Computed values

## reaction Ru(C2H5)Cp(CO)2* → Ru(C2H5)(CO)2* + (Cp)* on Ru(0001) precovered with 5.0 C2H5 per nm², 1.59 nm² cell
rev-vdW-DF2 results
remark: this method missed its lab check on clean surfaces' barriers; the layer rearranges into a higher form than its reference, and a lower one may exist; the search may have missed a lower arrangement of the layer; only an estimate, as no saddle converged; it binds differently on the clean surface; the clean surface's value is doubtful
change in apparent activation energy relative to the clean surface, both measured from the gas phase: 3.02 eV